Simulation summary

crystal & space group & system & functional & remark & result \\
\hline
Co6Cu & C2/m & - & EAM (force field) & - & volume 11.2 Å³ per atom \\
Ta2WTe3S3 & Cm & - & DFT (LDA) & doubtful: it includes the strain energy of another functional's geometry & formation energy -0.67 eV per atom \\
AgAl$_{4}$ & R-3m, rhombohedral & - & HSEsol & - & calculated band gap 0.00 eV \\
MnFe$_{2}$Sn & P4/mmm, tetragonal & at the lattice parameters of MnFe$_{2}$Al & TASK & - & density of states within about 0.4 eV of the Fermi level 0.729 states/eV per atom; spin polarisation near the Fermi level -28.03 %; largest spin moment on one atom 3.555 μB \\